Computed values

hambergite (Be2(BO3)(OH)) | HSE06 | calculated smallest direct band-gap energy E_g,dir: 7.78 eV | calculated SOC-corrected band gap: 7.78 eV
Na4PuO5 [I4/m, tetragonal] | HSE06 | calculated smallest direct band-gap energy E_g,dir: 2.85 eV
Bi2FeGaO6 [P1, triclinic] | HSE06 | calculated smallest direct band-gap energy E_g,dir: 3.26 eV | calculated SOC-corrected band gap: 3.01 eV
CH3N2ORb [Pbca, orthorhombic] | r2SCAN+rVV10 | calculated smallest direct band-gap energy E_g,dir: 4.92 eV
KTlTiO3 [C2/c] | HSE06 | calculated smallest direct band-gap energy E_g,dir: 3.95 eV | calculated SOC-corrected band gap: 3.64 eV | calculated SOC-corrected minimum direct gap: 3.69 eV
CrTi5(PO4)6 [P1, triclinic] | HSE06 | calculated smallest direct band-gap energy E_g,dir: 1.34 eV
V2O3F [Cmcm, orthorhombic] | HSE06 | calculated smallest direct band-gap energy E_g,dir: 2.70 eV
GaH2(BH4) (gallaborane) [C2/c, monoclinic] | HSE06 | calculated smallest direct band-gap energy E_g,dir: 6.35 eV | calculated SOC-corrected band gap: 6.15 eV
NaSn2Cl5 [Pnnm, orthorhombic] | HSE06 | calculated smallest direct band-gap energy E_g,dir: 3.74 eV | calculated SOC-corrected band gap: 3.70 eV | calculated SOC-corrected minimum direct gap: 3.70 eV
LiGd2FeO6 [R-3] | HSE06 | calculated smallest direct band-gap energy E_g,dir: 2.82 eV
In3NpBr7 [Cm, monoclinic] | HSE06 | calculated smallest direct band-gap energy E_g,dir: 1.13 eV
Na2Ni2B12O21 [C2/c] | HSE06 | calculated smallest direct band-gap energy E_g,dir: 5.44 eV
Sr4LaO(BO3)3 [Cm, monoclinic] | HSE06 | calculated smallest direct band-gap energy E_g,dir: 5.72 eV | calculated SOC-corrected band gap: 5.72 eV
La2Ce2O5Se2 [I4/mmm, tetragonal] | r2SCAN | calculated smallest direct band-gap energy E_g,dir: 0.87 eV
SrLaAuSe3 [P21/m, monoclinic] | r2SCAN+rVV10 | calculated smallest direct band-gap energy E_g,dir: 0.44 eV | calculated SOC-corrected band gap: 0.40 eV
Rb2LaDySe4 [P2/m, monoclinic] | HSE06 (remark: 4f levels left out) | calculated smallest direct band-gap energy E_g,dir: 2.82 eV